DFT (PBE) predicts that ZrTi7N4 [Amm2] has a volume of 13 Å³ per atom.